DFT results

Q: What does rev-vdW-DF2//r2SCAN+rVV10 give for the reaction Ge2H6(g) → GeH3* + GeH3* (dissociative adsorption) at the two atoms of the upper terrace's last dimer (bare Si and bare Si) on otherwise H-terminated Si(001)-(2×1) with rebonded SB steps (surface cell area 4.73 nm²) (remark: not checked against measurements)?
A: The adsorption energy before reaction (negative if bound) is -0.39 eV and the reaction energy (from the separated reactants to the product, at the best site found) is -2.35 eV.

Q: What does RPBE//r2SCAN+rVV10 give for the reaction Ga(CH3)3(g) → Ga(CH3)2* + CH3* (dissociative adsorption) at the two atoms of one dimer (bare Ge and bare Ge) on otherwise H-covered Ge(001)-2×1 (2.56 nm² cell) (remark: not checked against measurements)?
A: The adsorption energy before reaction (negative if bound) is 0.21 eV and the reaction energy (from the separated reactants to the product) is -1.21 eV.

Q: What does rev-vdW-DF2//r2SCAN+rVV10 give for the ligand transfer F* + HCOOH → HCOO* + HF, which hands HCOO to a top Hf atom (originally bonded to 5 F and 3 O) on fluorinated m-HfO₂(1̄11), F areal density 18.3 × 10¹⁴ cm⁻² (surface unit cell of 1.31 nm²) (remark: not checked against measurements; the starting site has a lower form; the surface is metastable, as it has a lower form)?
A: The adsorption energy before reaction (negative if bound) is -1.04 eV, the reaction energy (from the separated reactants to the adsorbed products, before desorption) is 0.25 eV and the reaction energy (from the separated reactants to the separated products, in the surface's lowest form found) is -0.28 eV.

Task: estimate the r2SCAN+rVV10 result for the reaction O-HfCl3* + H2S → O-HfCl2(SH)* + HCl (co-reactant's ligand exchange; following O-H* + HfCl4 → O-HfCl3* + HCl; the grafted Hf is bonded to one O and one OH of the surface) on OH-terminated α-cristobalite SiO₂(101), 4.9 single SiOH/nm² (surface cell area 1.63 nm²) (remark: not checked against measurements).
Answer: adsorption energy before reaction (negative if bound) -0.55 eV, reaction energy (from the separated reactants to the separated products) 0.67 eV, reaction energy (from the separated reactants to the separated products, at the best site found) 0.61 eV, reaction energy (from the separated reactants to the adsorbed products, before desorption) 0.39 eV and desorption energy of the gaseous product 0.29 eV

Q: What does rev-vdW-DF2//r2SCAN+rVV10 give for the reaction SnH4(g) → SnH3* + H* (dissociative adsorption) at the two atoms of one dimer (bare Ge and bare Ge) on 2×1-reconstructed clean Si(001) (surface cell area 2.36 nm²) (remark: not checked against measurements)?
A: The adsorption energy before reaction (negative if bound) is -0.50 eV and the reaction energy (from the separated reactants to the product) is -1.70 eV.

Task: estimate the rev-vdW-DF2//r2SCAN+rVV10 result for the reaction Ni(CO)4 → Ni(CO)3* + CO* (dissociative adsorption) on clean rhodium (111) surface (surface cell area 0.99 nm²) (remark: not checked against measurements; its electronic state is in doubt; r2SCAN+rVV10's magnetism here may be an artefact).
Answer: adsorption energy before reaction (negative if bound) -3.43 eV and reaction energy (from the separated reactants to the product) -3.79 eV

Q: What does ωB97M-V//r2SCAN+rVV10 give for the reaction Hf(NEtMe)4 → Hf(NEtMe)3* + NEtMe* (dissociative adsorption) on bare α-Al₂O₃ surface with (0001) orientation (surface cell area 1.37 nm²) (remark: not checked against measurements)?
A: The adsorption energy before reaction (negative if bound) is -6.58 eV, the reaction energy (from the separated reactants to the product) is -6.07 eV and the reaction energy (from the separated reactants to the product, at the best site found) is -6.46 eV.

Q: What does RPBE//r2SCAN+rVV10 give for the reaction SiH4(g) → SiH3* + H* (dissociative adsorption; SiH3 goes to the P atom and H to the Ga atom) at the two atoms of one dimer (bare Ga and bare P) on mixed-dimer (2×4) reconstruction of clean GaP(001) (surface cell area 2.36 nm²) (remark: not checked against measurements)?
A: The adsorption energy before reaction (negative if bound) is 0.05 eV and the reaction energy (from the separated reactants to the product) is -0.42 eV.

Q: What does rev-vdW-DF2//r2SCAN+rVV10 give for the etch step *Zn + *OH + HF(g) → *Zn-F + H2O(g) (HF turning OH into H2O, with its F going to Zn; once the site has reacted with 1 HF) on bare a-InGaZnO₄ (surface unit cell of 1.16 nm²) (remark: not checked against measurements; one patch of a glass that a learned potential made)?
A: The adsorption energy before reaction (negative if bound) is -0.17 eV and the reaction energy (from the separated reactants to the separated products, at the best site found) is 0.27 eV.

Q: What does ωB97M-V//r2SCAN+rVV10 give for the reaction N-H* + AlMe2(OiPr) → N-AlMe(OiPr)* + CH4 (first ligand exchange) on β-Si₃N₄(0001) terminated with 6.0 NH₂ and 6.0 NH groups per nm² (surface cell area 1.50 nm²) (remark: not checked against measurements)?
A: The adsorption energy before reaction (negative if bound) is -1.83 eV, the reaction energy (from the separated reactants to the separated products) is -1.48 eV, the reaction energy (from the separated reactants to the separated products, at the best site found) is -2.35 eV, the reaction energy (from the separated reactants to the adsorbed products, before desorption) is -1.69 eV and the desorption energy of the gaseous product is 0.21 eV.

Q: What does ωB97M-V//r2SCAN+rVV10 give for the reaction GaCl3(g) → GaCl2* + Cl* (dissociative adsorption; GaCl2 goes to the N rest atom and Cl to the Ga adatom) at an adatom and the nearest rest atom (bare Ga and bare N) on clean GaN(000-1)-2×2 with Ga adatoms (1.05 nm² cell) (remark: not checked against measurements)?
A: The adsorption energy before reaction (negative if bound) is -4.81 eV and the reaction energy (from the separated reactants to the product) is -5.05 eV.

Task: estimate the ωB97M-V//r2SCAN+rVV10 result for the ligand transfer F* + Si(CH3)4 → CH3* + SiF(CH3)3, which hands CH3 to a top In atom (originally bonded to 6 F) on InF3(01-12) (1.17 nm² cell) (remark: not checked against measurements).
Answer: adsorption energy before reaction (negative if bound) -0.41 eV, reaction energy (from the separated reactants to the separated products) -0.03 eV, reaction energy (from the separated reactants to the adsorbed products, before desorption) -1.06 eV and desorption energy of the gaseous product 1.03 eV

Q: What does HSE06-D3(BJ)//r2SCAN+rVV10 give for the etch step *AlBr + HBr(g) → *AlBr-Br + H (on 1 N) (HBr splitting its H-Br bond; once the site has reacted with 1 HBr) on uncovered AlN (101̄0) crystal face (0.93 nm² supercell) (remark: not checked against measurements)?
A: The adsorption energy before reaction (negative if bound) is -0.99 eV.

Task: estimate the rev-vdW-DF2//r2SCAN+rVV10 result for the etch step HCl(g) → Cl (on 2 Ni) + H (on 1 Si) (HCl breaking its H-Cl bond) on clean Pnma-NiSi(010) (shortest cell edge along b) (surface unit cell of 1.13 nm²) (remark: not checked against measurements; the surface is metastable, as it has a lower form).
Answer: adsorption energy before reaction (negative if bound) -0.32 eV and reaction energy (from the separated reactants to the product) -1.38 eV

Q: What does rev-vdW-DF2//r2SCAN+rVV10 give for the etch step (*C)3SiH + HF(g) → (*C)2SiHF + *CH (HF breaking the Si-C back bond) on 4H-SiC(0001), with one H on each top Si atom (0.98 nm² cell) (remark: not checked against measurements; on the hexagonally stacked one of this polytype's two terraces)?
A: The adsorption energy before reaction (negative if bound) is -0.09 eV and the reaction energy (from the separated reactants to the product) is 0.63 eV.

Q: What does rev-vdW-DF2//r2SCAN+rVV10 give for the ligand transfer F* + SiCl2(CH3)2 → Cl* + SiFCl(CH3)2, which hands Cl to a top Al atom (originally bonded to 5 F) on five-coordinate site of α-AlF₃(011̄2) (surface unit cell of 1.92 nm²) (remark: not checked against measurements)?
A: The adsorption energy before reaction (negative if bound) is -0.84 eV and the reaction energy (from the separated reactants to the adsorbed products, before desorption) is -0.87 eV.

Q: What does ωB97M-V//r2SCAN+rVV10 give for the etch step *AsH + HF(g) → F (on 2 Ga) + *AsH-H (HF splitting its H-F bond) on GaAs(100)-(2×2), ending in As dimers with one H each (1.28 nm² cell) (remark: not checked against measurements)?
A: The adsorption energy before reaction (negative if bound) is -0.29 eV and the reaction energy (from the separated reactants to the product) is -0.23 eV.

Task: estimate the rev-vdW-DF2//r2SCAN+rVV10 result for the reaction HfCl4 → HfCl3* + Cl* (dissociative adsorption) on bare rutile TiO2(110) (surface cell area 1.15 nm²) (remark: not checked against measurements; sensitive to the slab's thickness).
Answer: adsorption energy before reaction (negative if bound) -1.80 eV, reaction energy (from the separated reactants to the product) -1.56 eV and reaction energy (from the separated reactants to the product, at the best site found) -2.68 eV

Task: estimate the r2SCAN+rVV10 result for the reaction O-H* + ZnEt2 → O-ZnEt* + C2H6 (first ligand exchange) on wurtzite-phase ZnO(0001) ALD starting surface with 5.6 bridging hydroxyls (OH) per nm² (surface cell area 1.08 nm²) (remark: not checked against measurements; the polar slab has an unscreened field).
Answer: adsorption energy before reaction (negative if bound) -1.46 eV, reaction energy (from the separated reactants to the separated products, at the best site found) -1.53 eV and reaction energy (from the separated reactants to the adsorbed products, before desorption) -1.91 eV

Task: estimate the RPBE//r2SCAN+rVV10 result for the reaction SiHCl3(g) → SiHCl2* + Cl* (dissociative adsorption) at the two atoms of one dimer (bare Si and bare Si) on otherwise hydrogen-terminated silicon (001)-(2×1) with one tin atom in the nearest equivalent top site not bonded to the reaction site (surface cell area 2.36 nm²) (remark: not checked against measurements).
Answer: adsorption energy before reaction (negative if bound) 0.15 eV and reaction energy (from the separated reactants to the product) -1.57 eV

Q: What does ωB97M-V//r2SCAN+rVV10 give for the ligand transfer O* + CCl4 → O-CCl3* + Cl*, which hands Cl to a top Mo atom (originally bonded to 6 O) on unmodified α-MoO₃(010) surface (surface unit cell of 1.29 nm²) (remark: not checked against measurements; the slab may be too thin)?
A: The adsorption energy before reaction (negative if bound) is -0.30 eV and the reaction energy (from the separated reactants to the product) is 0.48 eV.